Simulation summary

## polar orthorhombic (Pca21) ZrO2 with Ga on 6.25% of the cation sites and compensating vacancies on 1.56% of the O sites, clamped to the polar phase's (001) plane at 0% biaxial strain, in its own lowest orientation, one quasi-random Zr30Ga2O63 cell
LDA results
remark: not checked against measurements
shortest edge of the pseudocubic cell: 5.007 Å
middle edge of the pseudocubic cell: 5.028 Å
longest edge of the pseudocubic cell: 5.197 Å

## beta-gallium sesquioxide (C2/m), V_O-In_Ga, charge +1, spin 1/2, on the Ga site with 4 O at a mean 1.84 Å and the O site with 3 Ga at a mean 1.91 Å, about Cs symmetry, nucleus: In with 3 O at 2.05 to 2.07 Å, part of the defect and with the most spin
r2SCAN on HSE06 geometries results
remark: this charge is never the stable one
quadrupole coupling eQVzz/h of ¹¹⁵In: 85.1 MHz
net spin on the atom (in its Voronoi cell): 0.418 electrons

## breaking of the Si–N bond in the SiCN model compound Si(CH3)(OH)2-NHSiH3 by HF combined with HCl under aqueous conditions, 3 additional explicit water molecules, 1 M preassociated etchant, direct pathway without an adduct, not the lowest pathway found
ωB97M-V/C-PCM//B3LYP-D4 results
remark: this method missed its lab check; ωB97M-V's Si-N barriers are far below those from measured etch rates
Gibbs energy barrier at 25 °C (largest rise from the reactants or any minimum reached first): 31.5 kJ/mol

## single H trapped at an O vacancy in amorphous In–Y–O with an In:Y cation ratio of 5:1, averaged over sites
HISS results
remark: a learned potential made the glass; not checked against measurements; leaves out levels buried in the valence band, so may be too shallow; some of its traps are shallow in r2SCAN, and may ionise in a larger cell
filled Kohn-Sham defect level relative to the conduction band minimum (charge -1): -1.03 eV

## bare W(110) slab, C atom (bonded to 3 H and C; one of 2 alike) of intact adsorbed SiMe3(NEt2), θ = 0.88 nm⁻²
r2SCAN+rVV10 results
bond length C-H: 1.09 Å
bond length C-C: 1.52 Å
height above the adsorbate-free surface's top heavy atom: 4.1 Å

## cubic BAs (F-43m), Mo on B's site, neutral, 1 unpaired electron, 1e20 defects/cm³
r2SCAN + T-matrix and Boltzmann transport results
remark: this method missed its lab check; leaves out scattering by the defect's spin or reorientation; rough, as its electronic state depends on the k-points
lattice thermal conductivity at 200 K: 156 W/(m K)
lattice thermal conductivity at 400 K: 104 W/(m K)
lattice thermal conductivity at 600 K: 84.7 W/(m K)

## wurtzite gallium mononitride, Zn_Ga-Mn_Ga, energetically preferred configuration in each charge state
r²SCAN results
remark: not checked against measurements
transition level above valence band (+1/0): 0.85 eV
pressure coefficient of the transition level's height above the valence band (+1/0): 4 meV/GPa
pressure coefficient of the transition level's depth below the conduction band (+1/0): 32 meV/GPa

## monoclinic HfO2(-111) surface, hydroxylated to 2.3 terminal OH nm⁻² and 2.3 bridging OH nm⁻², with 2.3 H2O nm⁻², reaction O-H* + Ta(NMe2)5 → O-Ta(NMe2)4* + HNMe2 (first ligand exchange), 1.31 nm² simulation cell
ωB97M-V//r2SCAN+rVV10 results
remark: not checked against measurements
adsorption energy before reaction (negative if bound): -1.02 eV
reaction energy (from the separated reactants to the separated products): -0.64 eV
reaction energy (from the separated reactants to the separated products, at the best site found): -1.66 eV
reaction energy (from the separated reactants to the adsorbed products, before desorption): -1.47 eV
desorption energy of the gaseous product: 0.83 eV